Simulation summary

## alpha-quartz silica, H_i-F_O associate, net spin 1 μB at charge +1 and 0 μB at charge 0
HISS results
remark: one charge is never the lowest (negative U); one vibration describes it poorly; such values missed their lab check
effective vibrational quantum ħΩ at charge +1 along the generalized coordinate Q between charge states +1 and 0: 50 meV
Huang–Rhys factor in charge state 0, starting from the geometry of charge state +1: 81
effective vibrational quantum ħΩ at charge 0 along the generalized coordinate Q between charge states +1 and 0: 53 meV
PL band width W(0 K) for electron capture by the +1 state: 0.67 eV

## IGZO in P2/m, V_In-Si_Ga associate, with its cations ordered, on the In site with 6 O neighbours at a mean 2.19 Å, net spin 1 μB at charge +1 and 2 μB at charge 0, in a metastable form at charge +1 and 0
HSE06 results
remark: the same atoms are lower as another defect; may be a broken-symmetry spin state; one charge is never the lowest (negative U); depends on the cell's size; such values missed their lab check
effective vibrational quantum ħΩ at charge +1 along the generalized coordinate Q between charge states +1 and 0: 23 meV
ΔE_rel at q = 0, initial geometry q = +1: 0.70 eV
Huang–Rhys factor in charge state 0, starting from the geometry of charge state +1: 19
effective vibrational quantum ħΩ at charge 0 along the generalized coordinate Q between charge states +1 and 0: 29 meV
PL band width W(0 K) for electron capture by the +1 state: 0.43 eV

## monoclinic hafnium oxide in P2_1/c, Lu_Hf-Lu_Hf associate, net spin 0 μB at charge 0 and 1 μB at charge -1, in a metastable form at charge -1
r2SCAN results
remark: one charge is never the lowest (negative U); one vibration describes it poorly; such values missed their lab check
effective vibrational quantum ħΩ at charge 0 along the generalized coordinate Q between charge states 0 and -1: 53 meV
Huang–Rhys factor in charge state -1, starting from the geometry of charge state 0: 96
effective vibrational quantum ħΩ at charge -1 along the generalized coordinate Q between charge states 0 and -1: 43 meV